r²SCAN ΔSCF gives the O atom (of those within 4 Å) whose 1s level changes most at an O vacancy (charge 0) in amorphous In-Ga oxide (In:Ga = 1:2) (remark: not checked against measurements; a learned potential made the glass; some sites may ionize in a larger cell; some sites include a lasting rearrangement of the glass) a core-level O 1s binding-energy shift (relative to its element's mean in the defect-free film, mean over 33 sites) of -0.13 eV, a core-level O 1s binding-energy shift (relative to its element's mean in the defect-free film, lowest of 33 sites) of -1.09 eV, a core-level O 1s binding-energy shift (relative to its element's mean in the defect-free film, highest of 33 sites) of 0.84 eV, a scatter (1σ) of the core-level O 1s binding-energy shift (over 33 sites) of 0.48 eV, a core-level O 1s binding-energy shift (relative to its element's mean in the defect-free film, mean over the 4 sites where it's bonded to 3 Ga) of 0.36 eV and a core-level O 1s binding-energy shift (relative to its element's mean in the defect-free film, mean over the 9 sites where it's bonded to 2 In and 1 Ga) of -0.54 eV.

r²SCAN ΔSCF predicts that Zr on Hf's site next to interstitial N in monoclinic HfO2 (space group P21/c) (charge +3, atom: O with 1 N at 1.44 Å and 3 Hf at 2.24 to 2.60 Å, 1.4 Å from the defect) (remark: such values missed their lab check) has a core-level O 1s binding-energy shift (relative to the same site in the perfect crystal) of 2.45 eV, a core-level O 1s binding-energy shift (relative to the mean over O's sites in the perfect crystal) of 2.69 eV, an initial-state part of the O 1s shift (relative to the same site in the perfect crystal) of 2.40 eV and a final-state (screening) part of the O 1s shift (relative to the same site in the perfect crystal) of 0.05 eV.

r²SCAN ΔSCF on HSE06 geometries predicts that an O atom (bonded to 1 H at 0.98 Å, 1 Si at 1.67 Å and 1 Hf at 2.39 Å; bonded to the added H; 0.8 Å into the amorphous SiO2 from the interface) at interstitial H (charge +1; 1.7 Å into the amorphous SiO2 from the interface) in a stack of HfO2 (monoclinic, (001) orientation) on SiO2 (amorphous) (remark: atoms' shifts narrowly missed their lab check; one small model of the interface; includes this model's interface dipole) has a core-level O 1s binding-energy shift (relative to the mean line inside the monoclinic HfO2 without the defect) of 3.42 eV.

r²SCAN ΔSCF gives the O atom (of those within 4 Å) whose 1s level changes most at an O vacancy holding one H (charge -1; with two electrons trapped on metals) in InGaZnO4 (amorphous, quench rate = 3 K/ps) (remark: not checked against measurements; a learned potential made the glass; without the cell's charged background, about 0.2 eV higher per unit of positive charge; some sites may ionize in a larger cell; some sites include a lasting rearrangement of the glass; most sites are probably less stable than at charge +1) a core-level O 1s binding-energy shift (relative to its element's mean in the defect-free film, mean over the 6 sites where it's bonded to 1 In, 1 Ga and 1 Zn) of -0.48 eV.